{"compound": "bare TiN(100) versus amorphous Si3N4 with 4.3 NH2 and 4.3 NH per nm²", "system": "initial uptake of tricarbonyl(trimethylenemethane)ruthenium after the inhibitor CF3COOH (100 Pa; a layer with a one-molecule gap in each cell wherever it stays), precursor at 10 Pa", "method": "transition-state theory on rev-vdW-DF2//r2SCAN+rVV10 (no better than guessing on published processes)", "remark": "this method missed its lab check on sticking probabilities; first steps on ideal surfaces, not a film's selectivity; one patch of a glass that a learned potential made; the limits are for a further step that takes 1 s or no time; the slab has a lower form; this approach missed its lab check on selectivity; uptake on Si3N4 is rough; uptake on TiN(100) is rough", "lower bound of log10 of the TiN(100)-to-Si₃N₄ uptake-rate ratio at 150 °C": -15.5, "lower bound of log10 of the TiN(100)-to-Si₃N₄ uptake-rate ratio at 250 °C": -15.1, "lower bound of log10 of the TiN(100)-to-Si₃N₄ uptake-rate ratio at 350 °C": -14.7, "upper bound of the log10 uptake-rate ratio of TiN(100) to Si₃N₄ at 150 °C": 2.5, "upper bound of the log10 uptake-rate ratio of TiN(100) to Si₃N₄ at 250 °C": 1.6, "upper bound of the log10 uptake-rate ratio of TiN(100) to Si₃N₄ at 350 °C": 1.0}